First-principles data

According to Tersoff (force field), Ge3Si5 [Cm] has a cell volume per atom of 21.0 A^3/atom.

According to GFN1-xTB (tight binding), TaMo<sub>3</sub>Se<sub>8</sub> [Imm2] has a DOS within ~0.4 eV of E<sub>F</sub> of 0.309 states/eV per atom.

According to PET-OMat-S (machine-learned potential), K<sub>2</sub>TaNbO<sub>6</sub> [Fm-3m] (under biaxial strain of -0.8% in the (001) plane) has a cell volume per atom of 13.0 A^3/atom.

According to PBE, AgInAu<sub>2</sub>Sn [P3m1] (at 2 gigapascals) has a relative change in volume ΔV/V<sub>0</sub> of -2.841 %.

According to MACE-MPA-0 (machine-learned potential), Co<sub>8</sub>GeSi<sub>7</sub> [Cm] (remark: without LO-TO splitting) has a highest Γ-point phonon frequency of 387 cm-1.

At the PBE level, BiInO<sub>2</sub>Te [I4mm] shows a ΔE<sub>f</sub> of -0.91 eV atom⁻¹.

At the PBE level, pyrochlore Cd<sub>2</sub>Ta<sub>2</sub>O<sub>7</sub> shows a calculated direct band gap of 2.538 eV.

According to HSE06@PBE, GaAl<sub>2</sub>SbAs<sub>2</sub> [I-4m2] (at 6 gigapascals) has a calculated energy gap of 1.69 eV.

At the r2SCAN level, Ta<sub>3</sub>V<sub>2</sub>N<sub>5</sub> [Amm2] shows a DOS within ~0.2 eV of E<sub>F</sub> of 0.069 states/eV per atom.

At the PBE0@PBE level, layered LiNbO<sub>2</sub> shows a calculated energy gap of 3.10 eV.

At the r2SCAN level, Ba2ZnOsO6 [Fm-3m] (remark: doubtful: it includes the strain energy of another functional's geometry) shows a ΔE<sub>f</sub> of -2.15 eV atom⁻¹.

According to PBEsol, Cu<sub>4</sub>SbAs [P4mm] has a ΔE<sub>f</sub> of 0.01 eV atom⁻¹.

According to GW (G₀W₀@PBE), PbTiO<sub>3</sub> [Amm2] has a calculated energy gap of 3.94 eV.

According to optB88-vdW, BeLa<sub>2</sub>P<sub>2</sub>Te [P-6m2] has a ΔE<sub>f</sub> of -1.01 eV atom⁻¹.

According to SevenNet-0 (machine-learned potential), AlNbO<sub>4</sub> [Imm2] has a cell volume per atom of 17.2 A^3/atom.

According to CHGNet 0.3.0 (machine-learned potential), TcN [P6<sub>3</sub>/mmc] (under biaxial strain of +2.4% in the (0001) plane) has an E<sub>strained</sub> − E<sub>unstrained</sub> of 9.358 meV atom⁻¹ and an average of the two in-plane principal stresses (tension taken as positive) of 5.407 GPa.